a-InGaZnO₄ at a low density of 5.24 g/cm³, O atom (neighbours Ga at 1.80 Å (which has 3 O), Zn at 1.93 Å (4 O), Zn at 1.95 Å (4 O); 2.88 Å from the defect) at an O vacancy holding two H (charge 0; as two H on metals; the missing O was bonded to 2 Ga and 1 Zn; nearest metals Ga at 1.7 Å, Ga at 1.9 Å, Zn at 3.4 Å, In at 3.9 Å and Ga at 4.1 Å)
functional: LAK ΔSCF on r2SCAN geometries
remark: not checked against measurements; a learned potential made the glass
ΔEB(O 1s) with respect to the pristine-film O average: -0.33 eV